trigonal Ti2TaRu6Al3 (P-3m1) was studied in vdW-DF-cx, where its average DOS within approximately ±0.4 eV of the Fermi level equals 0.691 states/eV per atom.